First-principles data

transition-state theory on optB88-vdW//r²SCAN+rVV10 gives SiH3(NSi2H6) adsorbed on a full inhibitor layer of aniline (bound by aniline → C6H6N* + ½ H2; 4.5 per nm²) on clean TiN (100) facet (1.78 nm² supercell) (remark: not checked against measurements; its electronic state is in doubt; with estimated vibrations) a base-10 logarithm of the rate constant for desorption of the intact molecule in s⁻¹ at 150 °C of 11.8 and a base-10 logarithm of the rate constant for desorption of the intact molecule in s⁻¹ at 250 °C of 12.6.

transition-state theory on optB88-vdW//r²SCAN+rVV10 predicts that tricarbonyl(trimethylenemethane)ruthenium adsorbed on a full inhibitor layer of isopropanol (bound by iPrOH → C3H7O* + ½ H2; 3.4 per nm²) on clean Cu(111) surface (1.48 nm² supercell) (remark: not checked against measurements; with estimated vibrations) has a base-10 logarithm of the rate constant for desorption of the intact molecule in s⁻¹ at 150 °C of 10.9, a base-10 logarithm of the rate constant for desorption of the intact molecule in s⁻¹ at 250 °C of 12.2 and a base-10 logarithm of the rate constant for desorption of the intact molecule in s⁻¹ at 350 °C of 13.1.

transition-state theory on optB88-vdW//r²SCAN+rVV10 predicts that HfCl4 adsorbed on a full inhibitor layer of 1-octanethiol (bound by OctSH → C8H17S* + ½ H2; 6.1 per nm²), less one molecule per cell, on clean W(110) surface (1.48 nm² supercell) (remark: not checked against measurements; with estimated vibrations) has a base-10 logarithm of the rate constant for desorption of the intact molecule in s⁻¹ at 150 °C of 12.8.

transition-state theory on optB88-vdW//r²SCAN+rVV10 gives H2 adsorbed on methylated amorphous SiO2 (a model of SiOCH), with 2.8 Si-CH3 and 1.4 OH per nm², carrying the product of O-H* + Mo(C6H6)2 → O-Mo(C6H6)(C6H6·H)* (1.45 nm² supercell) (remark: not checked against measurements; one patch of a glass that a learned potential made; the slab may have a lower form) a base-10 logarithm of the rate constant for desorption of the intact molecule in s⁻¹ at 150 °C of 12.6, a base-10 logarithm of the rate constant for desorption of the intact molecule in s⁻¹ at 250 °C of 12.6, a base-10 logarithm of the rate constant for desorption of the intact molecule in s⁻¹ at 350 °C of 12.6 and a base-10 logarithm of the rate constant for desorption of the intact molecule in s⁻¹ at 450 °C of 12.5.

transition-state theory on HSE06-D3(BJ)//r²SCAN+rVV10 predicts that tetrakis(dimethylamido)hafnium adsorbed on a full inhibitor layer of butanoic acid (bound by nPrCOOH + OH* → C4H7O2* + H2O; 5.0 per nm²) on amorphous HfO2 with 6.7 OH per 100 Å² of surface (1.19 nm² supercell) (remark: not checked against measurements; one patch of a glass that a learned potential made; with estimated vibrations) has a base-10 logarithm of the rate constant for desorption of the intact molecule in s⁻¹ at 150 °C of 11.8.

transition-state theory on rev-vdW-DF2//r²SCAN+rVV10 gives tetrakis(ethylmethylamido)hafnium adsorbed on Si(100) (2×1) reconstructed surface with every dimer atom capped by one Cl (1.18 nm² supercell) (remark: not checked against measurements; an electron probably moves on adsorption; crowded by its periodic images) a base-10 logarithm of the rate constant for desorption of the intact molecule in s⁻¹ at 150 °C of 12.1.

transition-state theory on HSE06-D3(BJ)//r²SCAN+rVV10 predicts that tricarbonyl(trimethylenemethane)ruthenium adsorbed on a full inhibitor layer of pinacolborane (bound by HBpin + H* → BC6H12O2* + H2; 1.7 per nm²) on non-crystalline Si3N4 with 4.3 surface NH2 and 4.3 surface NH per square nanometer (1.16 nm² supercell) (remark: not checked against measurements; one patch of a glass that a learned potential made; the slab has a lower form; with estimated vibrations) has a base-10 logarithm of the rate constant for desorption of the intact molecule in s⁻¹ at 150 °C of 12.1.